First-principles data

amorphous mixed oxide of indium, gallium and zinc in the atomic proportions 3:1:1, In atom (with a share of the trapped electrons; neighbours O at 2.14, 2.27, 2.28, 2.37 and 2.38 Å; nearest metal Zn at 2.76 Å; 1.83 Å from the defect) at an O vacancy (charge 0; the missing O was bonded to 2 In and 2 Zn; nearest metals Zn at 1.6 Å, Zn at 1.8 Å, In at 1.8 Å, In at 2.5 Å and Zn at 3.7 Å) by DFT-r2SCAN (remark: such values missed their lab check, which had only other elements; a learned potential made the glass) → ¹¹⁵In NQCC (C_Q) 165 MHz, η$_{Q}$ 0.35
pristine Co(0001), surface Co atom (bonded to 9 Co, and to Ge of the adsorbate; level with the adsorbate-free surface's top heavy atom; one of 2 alike) beside reacted GeCl4 (split into Ge (on Co) and 4 × Cl (on Co)), coverage 1.19 per nm² by r2SCAN ΔSCF on r2SCAN+rVV10 geometries (remark: its lab check passed, but had no case like this; its calibration, in a metal, may not carry over; other products may be lower; about the mean of a spin-split line) → Co 2p3/2 binding energy (referenced to the Fermi level, calibrated to one measured line) 778.36 eV
surface reaction Rh(CH$_{2}$CHCH$_{2}$)(CO)$_{2}$* → Rh(CH$_{2}$CCH$_{2}$)(CO)$_{2}$* + H* over MnP-structured RhSi(011), Si-terminated, axes b < a < c, with a preadsorbed Rh density of 20.2 per nm², 1.58 nm² cell by rev-vdW-DF2 (remark: this method missed its lab check on clean surfaces' barriers; the surface itself rearranges) → E$_{TS}$ − E(gas-phase reactant) -3.67 eV, ΔΔE_TS (covered − clean, each vs. gas phase) -2.65 eV
a-SiOₓ (x = 1.75, Si$_{40}$O$_{70}$ model), one NH3 molecule, at one cell's lowest site, centred 2.44 Å from the nearest atom of the undisturbed glass, closest contact N to Si 2.13 Å, at rest by r2SCAN+rVV10 (remark: the glass is a bond-switching model) → highest harmonic frequency from the guest-only partial Hessian 3530 cm⁻¹, 2nd highest harmonic normal-mode frequency of the gas species with the glass network fixed 3500 cm⁻¹, ω$_{harm}$ of the guest (3rd highest mode, fixed host) 3390 cm⁻¹, rigid-host harmonic frequency ω of guest mode 4 (in descending order of frequency) 1630 cm⁻¹, rigid-host harmonic frequency ω of guest mode 5 (in descending order of frequency) 1620 cm⁻¹, rigid-host harmonic frequency ω of guest mode 6 (in descending order of frequency) 1240 cm⁻¹